The band of the rock of CH3 bonded to C (mixed with the C-C stretch of CH3 bonded to C; 2 modes per cell) at the reacting site after the step O-SiMe3* + SiH2(NEt2)2 → O-SiH2(NEt2)* + SiMe3(NEt2) (earlier: SiMe3(NMe2) binds at O-H and loses NMe2 as HNMe2) on (101)-oriented alpha-cristobalite SiO2 with 4.9 Q3 Si-OH surface sites per nm² (1.6 nm² cell) was studied in rev-vdW-DF2 (remark: not checked against measurements; the product may have lower forms), where its out-of-plane IR intensity per cell equals 83 km/mol.
The band of the O-H stretch of hydrogen-bonded OH bonded to Ga and In (one mode per cell) at the reacting site before the step O-H* + O-AlCl2* → (O)2AlCl* + HCl (earlier: AlCl3 monomer binds at O-H and loses Cl as HCl) on amorphous InGaZnO4 with 6.9 OH per nm² (1.2 nm² cell) was studied in PBEsol (remark: not checked against measurements; one small patch, and a learned potential made the glass; other bonds also changed, which the equation doesn't show), where its out-of-plane IR intensity per cell equals 13 km/mol.
Within PBEsol, the band of the antisymmetric Si-N stretch of N bonded to Hf and two Si (one mode per cell) at the reacting site before the step N-H* + N-HfCl3* → (N)2HfCl2* + HCl (earlier: HfCl4 binds at N-H and loses Cl as HCl) on β-Si3N4(0001) with 6.0 NH2 and 6.0 NH per nm² (1.5 nm² cell) (remark: not checked against measurements) is found to have an out-of-plane IR intensity per cell of 53 km/mol.
The band of the rock of CH3 bonded to C (the 2nd highest in wavenumber of 5 such; 4 modes per cell) at the reacting site after the step Si-H* + Mo(NtBu)2(NMe2)2 → Si-Mo(NtBu)2(NMe2)* + HNMe2 on (2×1)-reconstructed Si(100) surface with each dimer atom capped by a single H (1.2 nm² cell) was studied in r2SCAN+rVV10 (remark: not checked against measurements; the product may have lower forms), where its out-of-plane IR intensity per cell equals 0.1 km/mol.
The band of the rock of CH3 bonded to Ru (the lower in wavenumber of 2 such; one mode per cell) at the reacting site after the step InMe3 → InMe2* + Me* on Ru(0001) with 0.25 ML of O in hcp hollows, (2×2) (1.0 nm² cell) was studied in rev-vdW-DF2 (remark: not checked against measurements; the product may have lower forms), where its out-of-plane IR intensity per cell equals 1.4 km/mol.